DFT results

Within r2SCAN, Al₃Ga₂As₅ (space group Cm) (-1.6% uniaxial deformation along [100]) is found to have an atomic volume of 23 Å³ per atom.